First-principles data

With hybrid DFT (HSE06), we obtain for Sc incorporated on the Ga sublattice next to As incorporated on the N sublattice in wurtzite gallium(III) nitride in #186 (charge +2, spin 1, about Cs symmetry, nucleus: As with 3 Ga at 2.39 to 2.41 Å and 1 Sc at 2.52 Å, part of the defect and with the most spin) (remark: the isotropic part lacks core polarization; in a test radical the isotropic part was over 25% off the all-electron value) an A_iso(⁷⁵As) of -44.1 MHz and an axial hyperfine interaction parameter b for ⁷⁵As (where A∥ = a + 2b) of -86.7 MHz.
With LAK on r2SCAN geometries, we obtain for Cu-substituted ZnSe (F-43m, Zn-site dopant fraction 6.25%, dopant concentration 1.4×10²¹ cm⁻³) (neutral dopants in a periodic supercell, undoped r2SCAN lattice parameters, without SOC) (remark: not checked against measurements; its carriers are neither clearly free nor bound; the valence band edge is ill-defined) a computed minority-spin in-gap impurity band centroid above the valence band edge of 0.15 eV, a computed lower edge of the minority-spin impurity band in the gap relative to the VBM of -0.03 eV, a computed in-gap IB maximum, E_max − Ev (minority spin) of 0.38 eV, an occupation of the minority-spin impurity band in the band gap of 55 %, a weight of the minority-spin in-gap impurity states on the Cu site of 46 % and a weight on the first coordination shell of Cu of the minority-spin impurity band (IB) within the bandgap of 28 %.